First-principles data

Cs2 Mg1 Np2 S6 (C2/m) was studied in r²SCAN+rVV10, where its mh* (∥ b) equals 12 m_0 and its hole effective mass at 7° from the a axis equals 29 m_0.

Within r2SCAN, Mo1 Pt9 Zn2 (P4/mmm) is found to have an electronic DOS at the Fermi energy of 0.69 per eV per atom.

Sc2IrCuGa4 (Amm2) was studied in r2SCAN, where its Im ε_inter at ħω = 0.5 eV equals 39, its Im ε_inter at ħω = 0.75 eV equals 30, its Im ε_inter at ħω = 1 eV equals 24, its Im ε_inter at ħω = 1.25 eV equals 27, its Im ε_inter at ħω = 1.5 eV equals 27 and its Im ε_inter at ħω = 2 eV equals 22.

Within r2SCAN, Cu3 Sr1 (P6₃/mmc) is found to have a shortest Cu–Cu bond length of 2.44 Å and a shortest Sr–Cu distance of 2.98 Å.